First-principles data

According to rev-vdW-DF2, HCOO on (CH3)3CN-precovered Mo(110) (2.9 (CH3)3CN/nm²) (1.75 nm² of surface per periodic cell) has a shortest O–Mo bond length between adsorbate and surface of 2.13 Å, a shortest C–Mo bond length between adsorbate and surface of 2.21 Å, an oxygen–carbon bond length in the adsorbate of 1.38 Å and a carbon–hydrogen bond length in the adsorbate of 1.10 Å.